Simulation summary

| compound | space group | system | method | remark | result |
|---|---|---|---|---|---|
| CoFe3Mn3 | No. 160 | - | PET-OMat-S (machine-learned potential) | not the ground state; without LO-TO splitting | maximum zone-center phonon frequency (no LO-TO splitting) 264 cm^-1 |
| Ni3Co3GeSi5 | No. 25 | - | DFT (PBEsol) | - | magnetic moment per atom 0.11 Bohr magnetons per atom |
| CaSr3O4 | No. 221 | As_O center (next to 2 Ca and 4 Sr), 1/16 substitution | DFT (PBEsol) | - | calculated widest DOS gap near the Fermi level EF 2.041 eV; calculated E_gap (HOMO-LUMO) 0.000 eV |
| Sr2LiSiO4F | No. 11 | Ga_Si center, 1/4 substitution | HSE06 hybrid DFT | - | calculated widest DOS gap near the Fermi level EF 4.604 eV; calculated E_gap (HOMO-LUMO) 1.503 eV; total spin moment per cell 1 μB; largest local magnetic moment (spin contribution) 0.481 μB |
| PdK2Te2 (100) surface | No. 71 | 8.0-Å-thick slab | vdW-DF-cx | doubtful: it includes the strain energy of another functional's geometry | γ_surf 0.69 J m⁻² |
| PbCl2 (lead chloride) | - | (001) surface slab, ~9 Å thick, outermost Cl replaced by Br | r2SCAN+rVV10 | - | electron affinity χ 3.33 eV |
| Mo2TaSi6 | No. 21 | neutral v_Si center (next to 2 Mo, 5 Si and 3 Ta), 36-atom simulation cell | HSE06 hybrid DFT | - | mean density of states in a window of roughly ±0.4 eV centred on EF 0.270 states/eV per atom |
| TlSe-type InGaTe2 | I4/mcm | Ta substituting for In, 1 in 8 | DFT (PBEsol) | doubtful: the moment doesn't fit the electron count, so bands are partly filled on this k-mesh | total spin moment per cell 0.936 μB; largest local magnetic moment (spin contribution) 0.450 μB |
| Mo5W5Nb2 | No. 12 | - | r2SCAN meta-GGA | - | lattice constant a 9.565 Å; unit-cell parameter b 4.496 Å; c 9.521 Å |
| Co3Si | No. 194 | As_Co center, 1/18 substitution | PET-OMat-S (machine-learned potential) | - | energy of substitution 0.56 eV |
| Cu4PtNb | No. 216 | - | r2SCAN meta-GGA | doubtful: the average over energy may be far from the value at the Fermi level itself, and can even change the other way | mean density of states in a window of roughly ±0.4 eV centred on EF 0.463 states/eV per atom |
| Y2Pt4InGa3 | P-4m2 | neutral Pt vacancy (site 3 of 3), 30-atom cell | r2SCAN+SOC | - | mean density of states in a window of roughly ±0.4 eV centred on EF 0.452 states/eV per atom |
| TiCu2Rb2S4 | No. 132 | Cd_Cu center, 1/8 substitution | r2SCAN+rVV10 | - | energy of substitution 1.24 eV |
| AlRu2W | No. 123 | - | r2SCAN meta-GGA | - | lattice constant a 2.990 Å; c 6.265 Å; calculated density 12.24 g cm⁻³; nearest-neighbor distance averaged over all atoms 2.611 Å; shortest nearest-neighbor distance 2.591 Å |
| CdY5 | No. 123 | - | r2SCAN meta-GGA | - | single-crystal elastic constant C33 54.03 GPa; single-crystal elastic constant C44 32.17 GPa; Poisson's ratio (Voigt–Reuss–Hill average) 0.283; isotropic aggregate VP 3.725 km s⁻¹; polycrystalline transverse sound velocity 2.050 km s⁻¹; Debye temperature ΘD from the average sound velocity 216.4 K |
| ScRbTe2 | No. 194 | - | r2SCAN meta-GGA | - | electron effective mass 0.68 m_0 |
| Ca2TiRh4As3 | P-4m2 | P substituting for As (4-fold site), 1 in 9 | HSE06 hybrid DFT | - | energy of substitution -0.24 eV |
| ζ′-SnAu5 | - | Pd_Sn center, 1/4 substitution | HSE06 hybrid DFT | doubtful: it includes the strain energy of another functional's geometry | energy of substitution 0.09 eV |
| Al5Mo | No. 182 | Be_Al center (site 1 of 3), 1/40 substitution | vdW-DF3-opt2 | - | mean density of states in a window of roughly ±0.4 eV centred on EF 0.204 states/eV per atom |
| Co3ZrB2 | No. 166 | Y_Zr center (site 1 of 2), 1/6 substitution | vdW-DF-cx | - | mean density of states in a window of roughly ±0.4 eV centred on EF 0.601 states/eV per atom |
| PbGeI4 | C2/m | sheet, 3 layers | rVV10 | - | electron affinity χ 4.14 eV |
| Al8Rh2Fe | - | (001) surface slab, around 11 Å in thickness, indices relative to the ordered structure's axes, outermost Al exchanged for In | SCAN+rVV10 | doubtful | magnetic moment per atom 0.09 Bohr magnetons per atom |
| Hf8Al | I4/mmm | (001) surface, 6.4 Å film | r2SCAN meta-GGA | - | nearest-neighbor distance averaged over all atoms 2.963 Å; slab thickness d between the centres of the outermost atoms 4.079 Å; shortest nearest-neighbor distance 2.921 Å |
| Al7Ni | No. 225 | Si_Al center (next to 12 Al), 1/28 substitution | DFT-LDA | - | mean density of states in a window of roughly ±0.4 eV centred on EF 0.418 states/eV per atom |